First-principles data

| Formula | Case | Theory | Remark | ΔEB(Co 2p3/2) relative to the substrate line [eV] |
|---|---|---|---|---|
| clean (0001) surface of cobalt | surface Co atom (bonded to 9 Co, and to Cl of the adsorbate; 0.1 Å above the adsorbate-free surface's top heavy atom; one of 3 alike) beside reacted HCl (split into Cl (on Co) and H (on Co)), at a coverage of 1.19/nm² | PBEsol ΔSCF on r²SCAN+rVV10 geometries | other products may be lower; about the mean of a spin-split line | -0.20 |